DFT-r2SCAN predicts that a Ga atom (neighbours O at 1.81, 1.83 and 1.89 Å; H at 1.65 Å; nearest metal Zn at 3.04 Å; 1.65 Å from the defect) at an O vacancy holding one H (charge +1; as H on metal; the missing O was bonded to 2 In and 1 Ga; nearest metals Ga at 1.9 Å, In at 2.0 Å, In at 2.4 Å, Ga at 3.3 Å and Zn at 3.4 Å) in amorphous InGaZnO4 cooled from the melt at 3 K/ps (remark: such values missed their lab check; a learned potential made the glass) has a quadrupole coupling C_Q of ⁷¹Ga of -13.5 MHz and a field-gradient asymmetry η of 0.48.